Task: estimate the hybrid DFT (HSE06) result for Rb2Cs2P2O7 (C2/m).
Answer: calculated Eg (direct) 6.32 eV and calculated electronic band gap Eg with SOC included 6.32 eV

Task: estimate the hybrid DFT (HSE06) result for TaBaF7 (Pa-3).
Answer: calculated Eg (direct) 8.11 eV, calculated electronic band gap Eg with SOC included 8.06 eV and calculated smallest direct gap including spin–orbit coupling (SOC) 8.06 eV

Task: estimate the hybrid DFT (HSE06) result for Bi2ScRhO6 (P21/c).
Answer: calculated Eg (direct) 3.16 eV, calculated electronic band gap Eg with SOC included 2.47 eV and calculated smallest direct gap including spin–orbit coupling (SOC) 2.77 eV

Task: estimate the hybrid DFT (HSE06) result for Cs2NaGdI6 (Fm-3m).
Answer: calculated Eg (direct) 3.95 eV and calculated electronic band gap Eg with SOC included 3.60 eV